r²SCAN+rVV10 run on Fd-3m ScNi2(100) on P63/mmc InGaO3(10-12) (remark: this method failed a lab check: work of separation) finished: ideal work of separation = 2.85 J m⁻²
r²SCAN+rVV10 run on Pnma GeS(001) on Pbcn BiVO4(010) finished: ideal work of separation = 0.297 J m⁻², shortest distance across the interface = 2.77 Å, potential step due to the interface dipole = -0.385 eV
r²SCAN+rVV10 with HSE06 band edges run on hexagonal CdSe (0001)A/CaMg2As2 (0001) junction finished: VBM of CdSe relative to CaMg2As2 = -1.01 eV, CBM of CdSe relative to CaMg2As2 = -1.40 eV
r²SCAN with HSE06 band edges run on VSi2/ZnTe (001) Schottky junction (remark: this method failed a lab check: a barrier's change between two contacts on one III–V crystal; this method failed a lab check: a barrier's change between two nitrides or other such compounds on Si or Ge) finished: Schottky barrier Φn = 1.43 eV, Schottky barrier Φp = 0.531 eV
r²SCAN+rVV10 run on CaSO4 (001) deposited on ZnO (10-10) finished: ideal work of separation = 0.616 J m⁻², shortest distance across the interface = 2.04 Å, potential step due to the interface dipole = -0.287 eV
r²SCAN+rVV10 with HSE06 band edges run on PtTeSe/Bi2Se3 van der Waals heterostructure finished: CBM of PtTeSe relative to Bi2Se3 = 0.917 eV
r²SCAN+rVV10 run on VNi3 (001) deposited on tetragonal BaTiO3 (100) (remark: this method failed a lab check: work of separation) finished: ideal work of separation = 2.65 J m⁻²
HSE06 + SOC run on interface of SiGe (Ge content 56.25%) with SiSn (Sn content 12.5%) on Si0.875Sn0.125(110) finished: CBM of Si0.875Sn0.125 relative to Si0.4375Ge0.5625 = -0.263 eV, VBM of Si0.4375Ge0.5625 relative to Si0.875Sn0.125 = 0.118 eV, computed band gap of Si0.4375Ge0.5625 = 0.984 eV, computed band gap of Si0.875Sn0.125 = 0.839 eV
r²SCAN+rVV10 run on Al (111) deposited on ScAl3 (100), fit 4 finished: ideal work of separation = 2.06 J m⁻², shortest distance across the interface = 2.62 Å, contact potential difference Φ(Al) − Φ(ScAl3) = 0.332 eV
DFT-r2SCAN run on Cu3V–a-ZrO2 interface (remark: a learned potential made the glass) finished: electrode work function (WF) after interface cleavage = 4.10 eV, unrelaxed interfacial separation energy per unit area = 1.55 J m⁻²
r²SCAN+rVV10 run on AlGeTe3 [P-31m] finished: work of adhesion to Ag(111) (r2SCAN+rVV10) = 0.83 J m⁻²
r²SCAN+rVV10 run on Ta2N (0001) deposited on Rh2P (111) finished: ideal work of separation = 4.21 J m⁻², shortest distance across the interface = 2.44 Å, contact potential difference Φ(Ta2N) − Φ(Rh2P) = 0.402 eV
DFT-r2SCAN run on Ba3Ta4O12 [Im-3m] finished: first-step mass gain due to Cu uptake = 4.5 %
r²SCAN+rVV10 run on F-43m SiGe(110) on Fm-3m RbCl(110) finished: ideal work of separation = 0.280 J m⁻², shortest distance across the interface = 2.20 Å, potential step due to the interface dipole = 2.24 eV
DFT-HSE06 run on zincblende CdSe finished: computed E_gap = 1.52 eV [experiment: band gap = 1.7 eV (zincblende, 300 K)]
r²SCAN+rVV10 with HSE06 band edges run on P63/mmc AuSn(10-11) on F-43m ScAuSn(100) (remark: this method failed a lab check: a barrier's change between two metals on one substrate) finished: Schottky barrier Φn = 0.205 eV, Schottky barrier Φp = -0.0496 eV